Computed values

Formula; Space group; System; Functional; Result
TiVO4; I-4m2; (100) surface, 7.5 Å film; PBE; magnetic moment per atom 0.14 Bohr magnetons per atom
Zn3S2Se (010) surface; #44; t_film = 11.6 Å; CHGNet 0.3.0 (machine-learned potential); specific surface energy 0.35 J m-2